{"compound": "SnFeMnTa", "space_group": "F-43m", "system": "(110) slab, 8.6 Å film", "method": "PBEsol+DMFT", "max. long-lived d moment (PM state) [μ_B]": 3.056, "maximum short-time (τ = 0) d-shell moment [μ_B]": 3.312}
{"compound": "Al4Fe7Ge6", "space_group": "Im-3m", "system": "Sn at the Al position (SnAl), 1 in 8", "method": "PBEsol+DMFT", "max. long-lived d moment (PM state) [μ_B]": 1.081, "maximum short-time (τ = 0) d-shell moment [μ_B]": 1.918}